Q: What does r2SCAN meta-GGA give for orthorhombic K2VO3 (Cmce, no. 64)?
A: The net magnetic moment μ is 0.00 μB/atom.

Q: What does r2SCAN meta-GGA give for orthorhombic BiSbO3 (P21212, no. 18)?
A: The net magnetic moment μ is 0.00 μB/atom.

Q: What does r2SCAN meta-GGA give for tetragonal Re2Al (I4/mmm, no. 139)?
A: The net magnetic moment μ is 0.00 μB/atom.

Task: estimate the r2SCAN meta-GGA result for hexagonal AlPO4 (P6, no. 168).
Answer: net magnetic moment μ 0.00 μB/atom

Q: What does r2SCAN meta-GGA give for monoclinic GdAl23ZrSi5O48 (Pm, no. 6) (remark: the magnetic order is undecided)?
A: The net magnetic moment μ is 0.09 μB/atom.

Task: estimate the r²SCAN+rVV10 result for rhombohedral Hf11N12 (R-3m, no. 166).
Answer: net magnetic moment μ 0.00 μB/atom

Q: What does r²SCANh give for orthorhombic CdSe2 (Pbca, no. 61)?
A: The net magnetic moment μ is 0.00 μB/atom.

Task: estimate the r²SCAN+rVV10 result for orthorhombic MgCdS2 (P212121, no. 19).
Answer: net magnetic moment μ 0.00 μB/atom